wurtzite-derived ZnTiN2 was studied in r²SCAN, where its formation energy equals -1.06 eV/atom.
HgReCl6 in R3 was studied in HSE, where its calculated least direct gap equals 2.53 eV.
Within GGA-PBEsol, CoPd3S in R-3c is found to have a magnetic moment of 0.32 μB/atom.
Within r²SCAN+rVV10, NdMnAsTe(001) surface in Pmmn (remark: 4f levels left out) is found to have an ionization potential of 5.48 eV.
Within r²SCAN+rVV10, Tl2UO6 in Pbcn is found to have a calculated least direct gap of 1.94 eV.
Tc2Al in I4/mmm (compare: elements) was studied in RPBE, where its volume in RPBE equals 14.37 Å³ per atom and its formation energy in RPBE equals -0.397 eV per atom.
Bi2AlO5 in P1 was studied in r²SCAN+rVV10, where its calculated band gap equals 1.29 eV.
Within r²SCAN, CaSc2O4(100) surface in Fd-3m is found to have an ionization potential of 5.39 eV.
Within r²SCAN, CrB2C2 in Pnnm is found to have a bulk modulus of 202 GPa.
Within r²SCAN, ScNi2Si3 in I4/mmm is found to have a formation energy of -0.68 eV/atom.
Experimentally, Bi2NiMnO6 (monoclinic double perovskite, C2) has a saturation moment per atom of 0.41 μB (ceramic, 5 K, magnetic hysteresis loop). Within r²SCAN+U, Bi2NiMnO6 in C2/c is found to have a magnetic moment of 0.50 μB/atom.
Co5Ga8 in P4/mmm was studied in r²SCAN, where its shear modulus equals 70 GPa and its Young's modulus equals 178 GPa.
CuFeHf2O6 in Pc was studied in r²SCAN+U, where its density equals 7.94 g/cm³, its energy above competing phases equals 74 meV/atom and its states at Fermi level equals 0.07 per eV per atom.
Within r²SCAN, SrCuScF6 in C2/m is found to have a volume of 13.8 Å³/atom.
InGa(BO3)2 in R-3 was studied in r²SCAN, where its volume equals 9.5 Å³/atom.
Mn4Pt2Cu2N in P4/mmm was studied in r²SCAN, where its density equals 10.76 g/cm³, its energy above competing phases equals 50 meV/atom, its cohesive energy equals 4.58 eV/atom and its states at Fermi level equals 0.35 per eV per atom.
Within r²SCAN, Fe2Ga2Te5 in R-3m is found to have a volume of 28.4 Å³/atom.
K2SeI6 in I4/m was studied in r²SCAN+rVV10, where its bulk modulus equals 17 GPa.
Within r²SCAN+rVV10, Th2COTe(001) surface in I-4m2 (a different cut) (remark: may be polar) is found to have a surface energy of 1.64 J/m2.
MgMn7O12 in Pa-3 was studied in r²SCAN+U, where its formation energy equals -2.12 eV/atom.
Within r²SCAN+rVV10, CdAu2SiTe4 in I-42m is found to have a calculated band gap of 0.00 eV.
Rb7K2Pt2C4I5 in C2/m (light: sun, lifetime: 1, gap: HSE06, bands: semilocal) was studied in a photovoltaic cell's simulation (drift-diffusion, with HSE06's gap and AMSET on r²SCAN's bands), where its cell efficiency in sunlight equals 17.2 %, its open-circuit voltage in sunlight equals 0.83 V, its short-circuit current per watt in sunlight equals 264 mA/W and its fill factor in sunlight equals 79 %.
Nb8Si in P-62m was studied in r²SCAN, where its density equals 8.03 g/cm³, its energy above competing phases equals 298 meV/atom, its cohesive energy equals 6.16 eV/atom and its states at Fermi level equals 0.79 per eV per atom.
TmPtScO5 in P3m1 was studied in r²SCAN (remark: 4f moments left out), where its magnetic moment equals 0.00 μB/atom.
AgInZrTe4 in P1 was studied in r²SCAN+rVV10, where its volume equals 33.8 Å³/atom.
BiSb2S5 in R-3m was studied in r²SCAN+rVV10, where its calculated band gap equals 0.00 eV.
In2Sn3Si2 in Pm was studied in r²SCAN, where its magnetic moment equals 0.00 μB/atom.
Within r²SCAN+U, CuTi2MoO6 in Pmma is found to have a density of 4.88 g/cm³, an energy above competing phases of 109 meV/atom and a states at Fermi level of 0.08 per eV per atom.
Within PBEsol+DMFT at 600 K with a fixed double counting, paramagnetic, Na2CoSn5 in I-42d (double counting: fixed, bands: pbesol, kelvin: 600) is found to have a paramagnet's gap by DMFT of 0.0 eV, a mass enhancement by DMFT of 4.49, an electronic heat capacity coefficient γ by DMFT, per formula unit of 82.0 mJ/(mol K²), a paramagnet's largest lasting local moment along one axis by DMFT of 1.08 μB and a largest instantaneous local moment along one axis by DMFT of 1.52 μB.
Fe2Ti8O19 in P-1 was studied in r²SCAN+U, where its volume equals 10.4 Å³/atom.
Within r²SCAN+U, La4W3MoO14 in C2/m is found to have a bulk modulus of 184 GPa.
Within r²SCAN, Gd2NbO5 in P2/c is found to have a magnetic moment of 0.00 μB/atom.